First-principles data

Ti3InB (Pm-3m)
functional: mBEEF
DOS near E_F (about ±0.2 eV): 0.670 states/eV per atom